Computed values

[CHGNet 0.3.0 (machine-learned potential)] GeSc2Te4 (I-4m2), (100) surface, 8.7 Å film: surface energy = 0.19 J/m²
[PET-OMat-S (machine-learned potential)] rhombohedral Sn5SeTe4 (11-20) (R-3m, #166), 6.6 Å film: surface energy = 0.39 J/m²